## clean (100)-oriented TiN surface, reaction Mo(CO)6 → Mo(CO)5* + CO* at a full inhibitor layer of methanethiol (bound by MeSH → CH3S* + ½ H2; 6.2 per nm²), cell footprint 1.78 nm², gas pressure set to 10 Pa
transition-state theory on optB88-vdW//r2SCAN+rVV10 results
remark: not checked against measurements; from a constrained structure, not a true saddle; the final products' energy is unknown; with estimated vibrations
log10 of the net rate per site in s⁻¹, ignoring competing reactions (150 °C): -36.6
log10 of the net rate per site in s⁻¹, ignoring competing reactions (250 °C): -30.0
log10 of the net rate per site in s⁻¹, ignoring competing reactions (350 °C): -25.5

## bare Cu(111), reaction Al(iBu)3 → C12H26Al* + H* (by C-H scission; Al(iBu)3 = triisobutylaluminium) at a full inhibitor layer of aniline (bound by aniline → C6H6N* + ½ H2; 5.4 per nm²), 1.48 nm² cell, gas at 10 Pa
transition-state theory on rev-vdW-DF2//r2SCAN+rVV10 results
remark: not checked against measurements; a surface atom is drawn up, over an unknown barrier; an unconfirmed saddle; assumes that the H is carried off; other bonds change too; with estimated vibrations
log10 of the net rate per site in s⁻¹, ignoring competing reactions (150 °C): -17.9
log10 of the net rate per site in s⁻¹, ignoring competing reactions (250 °C): -14.9
log10 of the net rate per site in s⁻¹, ignoring competing reactions (350 °C): -12.9

## amorphous HfO₂ with 6.7×10¹⁴ OH/cm², reaction [C7H5O2]* + HfCl4 → Cl* + [C7H5O2]HfCl3* at a full inhibitor layer of benzoic acid (bound by PhCOOH + OH* → C7H5O2* + H2O; 5.0 per nm²), cell footprint 1.19 nm², gas pressure set to 10 Pa
transition-state theory on rev-vdW-DF2//r2SCAN+rVV10 results
remark: not checked against measurements; from a constrained structure, not a true saddle; one patch of a glass that a learned potential made; the final products' energy is unknown; with estimated vibrations
log10 of the net rate per site in s⁻¹, ignoring competing reactions (150 °C): -41.9
log10 of the net rate per site in s⁻¹, ignoring competing reactions (250 °C): -34.1
log10 of the net rate per site in s⁻¹, ignoring competing reactions (350 °C): -28.8

## amorphous SiO₂ with 4.1×10¹⁴ OH/cm², reaction C4H11O2Si* + H2O → C4H12O3Si + H* at a full inhibitor layer of butyltrihydroxysilane (bound by Si(nBu)(OH)3 + H* → SiC4H11O2* + H2O; 2.8 per nm²), cell footprint 1.45 nm², gas pressure set to 10 Pa
transition-state theory on r2SCAN+rVV10 results
remark: this method missed its lab check on layers' densities and losses; one patch of a glass that a learned potential made; the slab has a lower form
log10 of the net rate per site in s⁻¹, ignoring competing reactions (150 °C): -10.8
log10 of the net rate per site in s⁻¹, ignoring competing reactions (250 °C): -8.8
log10 of the net rate per site in s⁻¹, ignoring competing reactions (350 °C): -7.4
log10 of the net rate per site in s⁻¹, ignoring competing reactions (450 °C): -6.4

## bare (0001) face of ruthenium, reaction C3H8N* + H2O → NMe3 + OH* at a full inhibitor layer of trimethylamine (bound by NMe3 → C3H8N* + ½ H2; 3.2 per nm²), cell footprint 1.57 nm², gas pressure set to 10 Pa
transition-state theory on r2SCAN+rVV10 results
remark: this method missed its lab check on layers' densities and losses; includes a rearrangement of the surface; the loss may only thin the layer
log10 of the net rate per site in s⁻¹, ignoring competing reactions (150 °C): -3.2
log10 of the net rate per site in s⁻¹, ignoring competing reactions (250 °C): -2.3
log10 of the net rate per site in s⁻¹, ignoring competing reactions (350 °C): -1.7
log10 of the net rate per site in s⁻¹, ignoring competing reactions (450 °C): -1.2

## bare (110) face of tungsten, reaction [C2H5O]* + MoF6 → F* + [C2H5O]MoF5* at a full inhibitor layer of ethanol (bound by EtOH → C2H5O* + ½ H2; 6.7 per nm²), less one molecule per cell,, cell footprint 1.48 nm², gas pressure set to 10 Pa
transition-state theory on optB88-vdW//r2SCAN+rVV10 results
remark: not checked against measurements; each molecule is taken to wait as the bound ion; from a constrained structure, not a true saddle; other bonds change too; the adsorbed precursor is ionized, so this holds only at about one per cell; the reference layer relaxed to a lower form; the top is only an upper limit; the top may be a constrained point on the way into the layer; with estimated vibrations
log10 of the net rate per site in s⁻¹, ignoring competing reactions (250 °C): 1.9
log10 of the net rate per site in s⁻¹, ignoring competing reactions (400 °C): 3.7
log10 of the net rate per site in s⁻¹, ignoring competing reactions (550 °C): 2.2

## Mo(110), with half a layer of O in threefold hollows (2×1), reaction Ru(dmbd)(CO)3 → C9H9O3Ru* + H* (by C-H scission, on the surface's metal atoms; Ru(dmbd)(CO)3 = tricarbonyl(2,3-dimethylbutadiene)ruthenium), 1.12 nm² cell, gas at 10 Pa
transition-state theory on rev-vdW-DF2//r2SCAN+rVV10 results
remark: this method missed its lab check on sticking probabilities; assumes that the H is carried off; includes a rearrangement of the surface
log10 of the net rate per site in s⁻¹, ignoring competing reactions (150 °C): -6.6
log10 of the net rate per site in s⁻¹, ignoring competing reactions (250 °C): -2.8
log10 of the net rate per site in s⁻¹, ignoring competing reactions (350 °C): -1.4
log10 of the net rate per site in s⁻¹, ignoring competing reactions (450 °C): -1.7